r²SCAN run on cubic In2O (Pn-3m), at 2 GPa finished: volume = 20.6 Å³/atom